Computed values

Formula  Symmetry  Method  Result
NaBa4Sc2B8O18ICl2  P4_2nm, #102  r²SCAN  lowest principal piezoelectric d coefficient (E ∥ polar axis) -2.7 pC/N; maximum thickness-shear electromechanical coupling coefficient k² 4.4 %; maximum effective transverse piezoelectric coefficient e31,f 0.38 C/m²; highest thin-film figure of merit for energy harvesting (e31,f²/ε) 1.8 GPa
ErNbRu2  Fm-3m, #225  r²SCAN  average volume per atom 17.0 Å³/atom
LiHfFeAs  F-43m, #216  r2SCAN+rVV10  formation energy -0.31 eV/atom
NbWTc2 (111) surface  Fm-3m, #225  r²SCAN  surface energy σ 2.95 J m-2